DFT results

Si(111), with one H on each top Si atom, etch step (*Si)GeHCl2 + HF(g) + H2O(g) → *SiH + GeHCl2F(g) + H2O(g) (HF breaking the last Ge-Si back bond, with H2O as the proton's relay), 1.15 nm² cell by r2SCAN+rVV10 (remark: its k-points omit Γ, so the gap may be too wide) -> highest occupied level of the slab (before the step, relative to vacuum) -5.54 eV, lowest unoccupied level of the slab (before the step, relative to vacuum) -4.11 eV, highest occupied level of the slab (after the step, with any gaseous product gone, relative to vacuum) -5.05 eV
amorphous SiO2 with 1.4 free OH per nm², etch step (*O)SiF3 + HF(g) → *OH + SiF4(g) (HF breaking the last Si-O back bond, with a neighbouring group of the surface as the proton's relay; once the site has reacted with 2 HF), at the Si that starts bonded to F at 1.56, F at 1.57, F at 1.58 and O at 1.59 Å, whose 1.59 Å bond breaks, 1.45 nm² cell by r2SCAN+rVV10 (remark: one patch of a glass that a learned potential made; one site of one small amorphous model; the surface is metastable, as it has a lower form) -> highest occupied level of the slab (before the step, relative to vacuum) -8.31 eV, lowest unoccupied level of the slab (before the step, relative to vacuum) -2.38 eV, highest occupied level of the slab (after the step, with any gaseous product gone, relative to vacuum) -7.64 eV, lowest unoccupied level of the slab (after the step, with any gaseous product gone, relative to vacuum) -1.72 eV
bare (10-10) surface of β-Si3N4, etch step Br2(g) → Br (on 1 N) + Br (on 1 Si), with the surface's N-Si parted (Br2 breaking its Br-Br bond), 1.32 nm² cell by r2SCAN+rVV10 -> highest occupied level of the slab (before the step, relative to vacuum) -5.13 eV, lowest unoccupied level of the slab (before the step, relative to vacuum) -3.27 eV, change in the cell's outward dipole (with the products adsorbed, from the surface before the step) 0.13 e Å
H-terminated Si0.5Ge0.5(100)-(2×1) with one H per dimer atom, etch step (*Ge)(*GeH)(*Si)SiH + HF(g) → (*GeH)(*Si)SiHF + *GeH (HF breaking the Si-Ge back bond), at the Si that starts bonded to H at 1.49, Si at 2.36, Ge at 2.40 and Ge at 2.45 Å, whose 2.40 Å bond breaks, 1.22 nm² cell by r2SCAN+rVV10 (remark: its k-points omit Γ, so the gap may be too wide; one random arrangement of the alloy) -> highest occupied level of the slab (before the step, relative to vacuum) -5.06 eV, lowest unoccupied level of the slab (before the step, relative to vacuum) -3.38 eV
hydroxylated monoclinic ZrO2(-111), with 4.5 bridging OH per nm², after adsorbing 1.5 HCl per nm², 1.33 nm² cell by r2SCAN+rVV10 (remark: a rebuilt layer, which a real surface needn't reach) -> highest occupied level of the slab (relative to vacuum) -6.84 eV, lowest unoccupied level of the slab (relative to vacuum) -2.61 eV
initially bare Ge(100), with buckled dimers (p(2×2)), after adsorbing 6.3 HF per nm², 1.28 nm² cell by HSE06//r2SCAN+rVV10 (remark: a rebuilt layer, which a real surface needn't reach; r2SCAN+rVV10 missed its lab check on level shifts) -> highest occupied level of the slab (relative to vacuum) -6.12 eV, lowest unoccupied level of the slab (relative to vacuum) -4.27 eV
amorphous Al2O3 surface with an OH density of 7.2 nm⁻², full inhibitor layer of hexanethiol (bound by HexSH + OH* → C6H13S* + H2O), 1.11 nm² cell, 4.5 molecules per nm² by r2SCAN+rVV10 (remark: one patch of a glass that a learned potential made; the slab has a lower form) -> highest occupied level of the slab (relative to vacuum) -5.29 eV, lowest unoccupied level of the slab (relative to vacuum) -2.16 eV
initially bare monoclinic HfO2(-111), after replacing 5.3 O per nm² by 2 Br each, 1.31 nm² cell by r2SCAN+rVV10 (remark: a rebuilt layer, which a real surface needn't reach) -> highest occupied level of the slab (relative to vacuum) -7.32 eV, lowest unoccupied level of the slab (relative to vacuum) -4.23 eV
AlN(10-10), with one NH2 on each top Al and one H on each top N, reaction N-AlEt2* + H → N-AlEt(CH2CH2)* + H2 (hydrogen abstraction by a radical; following N-H* + AlEt3 → N-AlEt2* + C2H6; the grafted Al is bonded to one N and one NH2 of the surface), 0.93 nm² cell by r2SCAN+rVV10 -> highest occupied level of the slab (after the step, with any gaseous product gone, relative to vacuum) -4.02 eV, lowest unoccupied level of the slab (after the step, with any gaseous product gone, relative to vacuum) -1.60 eV, change in the cell's outward dipole (after the step, with any gaseous product gone, from the surface before the step) -0.06 e Å
clean GaN(10-10) surface, etch step *Ga + *NH2 + HCl(g) → *Ga-Cl + NH3(g) (HCl turning NH2 into NH3; once the site has reacted with 2 HCl), 0.99 nm² cell by r2SCAN+rVV10 -> highest occupied level of the slab (before the step, relative to vacuum) -6.67 eV, lowest unoccupied level of the slab (before the step, relative to vacuum) -4.63 eV, highest occupied level of the slab (after the step, with any gaseous product gone, relative to vacuum) -7.06 eV, lowest unoccupied level of the slab (after the step, with any gaseous product gone, relative to vacuum) -5.02 eV
LaCl3(10-10), 1.96 nm² cell by HSE06-D3(BJ)//r2SCAN+rVV10 -> highest occupied level of the slab (relative to vacuum) -8.57 eV, lowest unoccupied level of the slab (relative to vacuum) -2.87 eV